Computed values

1. hydrolysis in liquid water of the Si–O linkage of a Si(CH3)2(OH)-OSi(OH)3 cluster representing a low-dielectric-constant organosilicate, 3 further explicit waters, in pure water, a second alternative to the lowest path found, associative path: ωB97M-V/C-PCM//B3LYP-D4 (remark: this method missed its lab check) Gibbs energy barrier at 25 °C (largest rise from the reactants or any minimum reached first) 150.9 kJ/mol